Simulation summary

1. LaSn in Cmcm, (111) surface: PBE surface energy per unit area 0.70 J m⁻²
2. F7 Ni1 Tl1 in No. 4: r2SCAN+U ΔE_f -1.71 eV per atom
3. Cl1 O1 Tl1 in No. 129: r2SCAN+rVV10 net magnetization 0.00 μ_B/atom
4. Br6 Cd2 Hg1 in No. 166: r2SCAN+rVV10 net magnetization 0.00 μ_B/atom